Crystal & Symmetry & Functional & Remark & 3D O vacancy migration barrier [eV] \\
\hline
CuMnO2 & C2/m & r2SCAN+U (on a learned potential's structures, which DFT didn't relax again where its forces were small, with any size correction from that potential's own relaxations) & here with no correction for the supercell's size & 2.16 \\